BaSrAgZn in R3m / DFT-r2SCAN / phonon-limited in-plane resistivity ρab at 300 K: 36.64 μΩ·cm / phonon-induced electrical resistivity in the c direction at 300 K: 40.26 μΩ·cm / electron-phonon coupling strength λ: 0.382 / electronic mean free path at T = 300 K: 5.828 nm